DFT results

surface reaction AlH(CH<sub>3</sub>)<sub>2</sub>* → Al(CH<sub>3</sub>)<sub>2</sub>* + H* over θ-CuAl<sub>2</sub>(101) (Al/Cu termination) by optB88-vdW//rev-vdW-DF2 (remark: the same calculation in rev-vdW-DF2 missed its lab check; it probably has a faster way to split) => intrinsic activation energy of the surface step, from the adsorbed reactant 0.13 eV, E<sub>TS</sub> − E(gas-phase reactant) -1.25 eV
w-AlN, W atom occupying an Al lattice site, net magnetization 4 μB (q = -1), 5 μB (q = -2) by HSE06 (remark: the carrier changes its orbital on the way; such barriers missed their lab check, and real ones can be far lower) => classical electron capture barrier at charge -1 from the configuration coordinate diagram 0.09 eV, Marcus electron-capture barrier, q = -1 0.08 eV
bare TiN(100) surface, surface Ti atom (bonded to 5 N, and to N of the adsorbate; level with the adsorbate-free surface's top heavy atom; one of 3 alike) beside intact adsorbed Hf(NEtMe)4, 0.56 nm⁻² coverage by r²SCAN ΔSCF on r²SCAN+rVV10 geometries (remark: its lab check passed, but had no case like this; its calibration, in a metal, may not carry over) => BE(Ti 2p3/2) relative to the Fermi edge with single-line experimental calibration 454.89 eV
H<sub>2</sub>O<sub>2</sub>* → 2 OH* on CO-precovered Rh(111) (9.9 CO/nm²), surface cell area 1.01 nm² by harmonic transition-state theory on RPBE//rev-vdW-DF2 => log10 of the reverse rate coefficient in s⁻¹ per surface site at 300 °C, for unit coverages of the reacting species -6.4
polar Pca2_1 ZrO<sub>2</sub>(001) slab between the (110) faces of two tungsten electrodes shorted together, 8 cation planes thick, bcc W strained to fit the film, abrupt single-domain model, polarization counted from cubic fluorite, with 1/2 F added for each outermost cation at its top interface, polarized away from the top interface by LDA on r²SCAN+rVV10 geometries (remark: not checked against measurements) => top-interface CBO shift from the stoichiometric-interface value -0.25 eV
amorphous InGaZnO<sub>4</sub> slab bearing 6.9 OH per square nanometer of surface, band of the Ga-O stretch of O bonded to Ga and Si (mixed with the Si-O stretch of O bonded to Ga and Si; 2 modes per cell) at the reacting site after the step O-H* + O-SiH2(NHtBu)* → (O)2SiH2* + tBuNH2 (earlier: SiH2(NHtBu)2 binds at O-H and loses NHtBu as tBuNH2), cell area 1.2 nm² by PBEsol (remark: such values missed their lab check in r2SCAN+rVV10; one small patch, and a learned potential made the glass; the product may have lower forms) => harmonic band position averaged over modes with intensities as weights 529 cm⁻¹
Pca2_1 HfO<sub>2</sub> (010) slab in vacuum (6 cation layers), polar c axis, 1 NH substituting for O per face in a 26 Å² surface cell by r²SCAN+rVV10 (remark: not checked against measurements; the bare film is only metastable; sensitive to the arrangement of H) => ionization potential change ΔI compared with the bare slab (bulk valence band top to vacuum level, both faces averaged) -0.84 eV
normal Hf–O bond near the HfO<sub>2</sub>/Si interface on the (001) face, 1.7 Å into the amorphous HfO2 from interface 1, the upper (001) face of Si against HfO2, total charge 0, reaction: among the atoms of Hf-O + HF, a step that breaks Si-O, O-Hf, O-H and Hf-F and forms Si-F, O-H and O-Hf by r²SCAN + transition-state theory with a kT/h prefactor (remark: one path at one site in one model; a more direct path may be much lower; an end point may not be fully relaxed; not checked against measurements) => log10 of the ZPE-corrected forward rate constant in s⁻¹ at 125 °C -17.6, log10 of the ZPE-corrected forward rate constant in s⁻¹ at 400 °C -4.9, log10 of the ZPE-corrected reverse rate constant in s⁻¹ at 125 °C 1.4, log10 of the ZPE-corrected reverse rate constant in s⁻¹ at 400 °C 6.3
Cu(110) (clean surface), adsorbed product of the step N2H4 → NH2* + NH2* (N2H4 dissociates at its N-N bond), 0.93 nm⁻² coverage by r²SCAN on r²SCAN+rVV10 geometries (remark: the product may have lower forms) => Φ (with adsorbate) 4.03 eV
HfN (Fm-3m), free-standing 1.12 nm thick (110) film, 7 atomic layers by RPBE on rescaled r²SCAN geometries => largest atomic moment, m<sub>max</sub> 0.31 μB, minimum local magnetic moment (negative if antiparallel to the largest) -0.01 μB, sum of local magnetic moments per 14-atom cell 0.63 μB
GaSb (F-43m), O on Sb's site at the Ga core of the 90° Shockley partial, Burgers vector 1/6⟨112⟩, line along ⟨110⟩, glide plane (111), core structure: glide set, with the double-period reconstruction, one defect per 17.3 Å of line by HSE06 on r²SCAN geometries (remark: the same calculation in r2SCAN missed its lab check in Si; includes the potential of a charged line, which depends on the cell; an electronic state is unsure) => E<sub>b</sub> to the dislocation (E<sub>b</sub> > 0 attractive), E<sub>F</sub> at midgap, q<sub>core</sub> = +1, q<sub>bulk</sub> = -1 1.17 eV, E<sub>b</sub> to the dislocation (q = +1, E<sub>b</sub> > 0 attractive) 1.17 eV, E<sub>b</sub> to the dislocation (q = -1, E<sub>b</sub> > 0 attractive) 1.03 eV
non-crystalline In-Zn oxide of metal composition In:Zn = 1:3, O atom (bonded to 3 In; to 3 In and 1 Zn without the defect; 3.76 Å from the defect) at an O vacancy holding two H (charge +2; as one H on metal and a hydroxyl; the missing O was bonded to 1 In and 3 Zn; nearest metals In at 1.9 Å, Zn at 2.2 Å, Zn at 2.2 Å, Zn at 2.3 Å and In at 3.3 Å) by r2SCAN (remark: such values missed their lab check; a learned potential made the glass) => NQCC C_Q for ¹⁷O 5.83 MHz, asymmetry η<sub>Q</sub> of the quadrupole coupling tensor 0.75
a-In–Ga–Zn–O with cation ratio In:Ga:Zn = 2:3:1, O atom (bonded to 1 In, 1 Ga and 1 Zn; 2.59 Å from the defect) at an O vacancy (charge 0; the missing O was bonded to 2 In and 2 Ga; nearest metals Ga at 1.6 Å, In at 2.0 Å, In at 2.2 Å, Ga at 2.2 Å and Zn at 3.5 Å) by HSE06 on r²SCAN geometries (remark: such values missed their lab check; a learned potential made the glass) => NQCC C_Q for ¹⁷O 2.74 MHz
monoclinic ZrO<sub>2</sub> (#14), Tc atom occupying a Zr lattice site, charge 0, spin 3/2, about C1 symmetry, nucleus: Zr with 7 O at 2.05 to 2.26 Å, 3.19 Å from the atom with the most spin by r²SCAN on HSE06 geometries => atomic spin population (Voronoi partitioning) 0.004 electrons
hydroxylated w-ZnO(10-10), 3.0 OH_t + 3.0 OH_b + 3.0 H<sub>2</sub>O per nm², surface Zn atom (bonded to 3 O, and to Cl of the adsorbate; 1.6 Å below the adsorbate-free surface's top heavy atom) beside reacted SiMe3Cl (split into C3H10OSi (with OH from the slab, with no bond to the surface) and Cl (on Zn)), 0.75 nm⁻² coverage by HSE06 ΔSCF on r²SCAN+rVV10 geometries (remark: its lab check passed, but had no case like this; other products may be lower) => Zn 2p3/2 binding energy shift relative to the substrate peak 0.60 eV
β-Si3N4(0001) with 6.0 OH and 6.0 NH per nm², Al atom (bonded to 3 C, and to O of the surface) of intact adsorbed AlMe3, coverage 0.67 per nm² by HSE06 ΔSCF on r²SCAN+rVV10 geometries (remark: its lab check passed, but had no case like this; the surface is metastable, as it has a lower form; its calibration, in a metal, may not carry over) => Al 2p3/2 binding energy (referenced to the vacuum level of the adsorbate-free surface, calibrated to one measured line) 77.82 eV